formula & symmetry & system & functional & remark & equilibrium E$_{a}$ for diffusion via vacancies, from the ground-state site [eV] \\
\hline
Au & Fm-3m & dissolved Mo & optB86b-vdW on r2SCAN geometries & the same calculation in r2SCAN missed its lab check on differences between solutes & 2.02 \\
cubic W & Im$\bar{3}$m, #229 & Sc impurity & RPBE on r2SCAN geometries & the same calculation in r2SCAN missed its lab check on differences between solutes & 4.84 \\